Compound & Method & Remark & per-path rate constant for hopping in the lowest-barrier direction at 250 °C [s⁻¹] & per-path rate constant for hopping in the lowest-barrier direction at 400 °C [s⁻¹] \\
\hline
single Co adatom on 1 ML pseudomorphic Pt/Ir(111) & transition-state theory on RPBE with r2SCAN+rVV10's prefactor & not checked against measurements; the added element's arrangement is assumed; only a scale, as the barrier is under 3 kT & 7.3e+10 & 1.3e+11 \\